compound; system; theory; remark; log10 of the rate constant of the reaction from the adsorbed state in s⁻¹ (250 °C)
amorphous HfO2 film surface with an areal OH density of 6.7/nm²; reaction acetone → acetone* (bound by its C and its O), 1.19 nm² cell, gas at 10 Pa; transition-state theory on rev-vdW-DF2//r2SCAN+rVV10; "this method missed its lab check on sticking probabilities; one patch of a glass that a learned potential made; with estimated vibrations"; 6.5